Relaxed structures from a DFT study of the gas-phase abstraction Ru(C2H5)Cp(CO)2 + O → Ru(CH3CH)Cp(CO)2 + OH

They can include metastable forms and fragments. Learned potentials proposed many of the starting structures.

The products' complex (9 C, 10 H, 3 O and 1 Ru atoms, triplet), relaxed in ωB97X-D3(BJ):
23
pbc="F F F"
Ru -0.545 0.245 -0.128
C 1.447 0.149 -0.642
H 1.929 -0.068 1.227
H 1.781 -0.838 -0.999
C 2.305 1.289 -1.11
H 2.088 1.551 -2.166
H 2.151 2.208 -0.521
H 3.38 1.039 -1.069
C -0.392 -1.871 0.655
H 0.57 -2.377 0.725
C -0.96 -1.057 1.671
H -0.531 -0.881 2.656
C -2.216 -0.55 1.177
H -2.906 0.09 1.724
C -2.396 -1.041 -0.138
H -3.251 -0.841 -0.784
C -1.254 -1.85 -0.48
H -1.107 -2.396 -1.41
C -0.787 1.074 -1.784
O -0.938 1.557 -2.811
C -0.235 1.889 0.722
O -0.073 2.882 1.265
O 1.939 -0.203 2.218

The reactants' complex (9 C, 10 H, 3 O and 1 Ru atoms, triplet), relaxed in ωB97X-D3(BJ):
23
pbc="F F F"
Ru -0.33 0.54 -0.22
C 1.655 -0.076 -0.717
H 1.551 -0.886 -1.456
H 2.191 0.736 -1.233
C 2.496 -0.543 0.47
H 2.663 0.265 1.199
H 2.03 -1.378 1.015
H 3.491 -0.888 0.135
C -1.57 -1.255 -0.8
H -1.632 -1.633 -1.82
C -0.638 -1.67 0.19
H 0.167 -2.388 0.042
C -0.894 -0.941 1.385
H -0.355 -1.042 2.326
C -2.036 -0.101 1.144
H -2.484 0.591 1.854
C -2.448 -0.292 -0.197
H -3.258 0.24 -0.692
C -0.264 1.471 -1.856
O -0.23 2.007 -2.864
C 0.549 1.922 0.728
O 1.11 2.726 1.311
O -1.765 2.593 0.055

The products' complex (9 C, 10 H, 3 O and 1 Ru atoms, triplet), relaxed in ωB97X-D3(BJ):
23
pbc="F F F"
Ru -0.44 0.64 -0.184
C 1.55 0.308 -0.63
H 2.227 1.16 -0.799
H 2.006 0.245 1.253
C 1.999 -0.956 -1.306
H 1.489 -1.854 -0.923
H 1.788 -0.918 -2.395
H 3.087 -1.113 -1.205
C -2.183 0.31 1.218
H -2.807 1.118 1.596
C -2.406 -0.433 0.034
H -3.233 -0.294 -0.663
C -1.351 -1.406 -0.095
H -1.259 -2.153 -0.882
C -0.502 -1.267 1.041
H 0.401 -1.84 1.248
C -0.987 -0.199 1.841
H -0.547 0.143 2.777
C -0.573 1.104 -1.988
O -0.652 1.362 -3.101
C 0.036 2.388 0.298
O 0.318 3.45 0.613
O 2.038 0.205 2.253
